{"compound": "SiO2", "space_group": "P3121, no. 152", "system": "alpha-quartz lattice, isotropic in-plane tensile strain on (0001), stress-free in the perpendicular direction", "method": "r²SCAN", "mean in-plane true stress σ∥ (biaxial ε = 0.8%) [GPa]": 0.72, "mean in-plane true stress σ∥ (biaxial ε = 2%) [GPa]": 1.74, "mean in-plane true stress σ∥ (biaxial ε = 4%) [GPa]": 3.12, "mean in-plane true stress σ∥ (biaxial ε = 5%) [GPa]": 3.74, "mean in-plane true stress σ∥ (biaxial ε = 5.5%) [GPa]": 4.08, "mean in-plane true stress σ∥ (biaxial ε = 6%) [GPa]": 4.54}